compound	symmetry	method	magnitude of the V spin magnetic moment with spin-orbit coupling [μ_B]	net spin moment μS from a spin-orbit calculation [μB per formula unit]
BaF₆TlV	P3m1	r2SCAN+U	1.53	2.00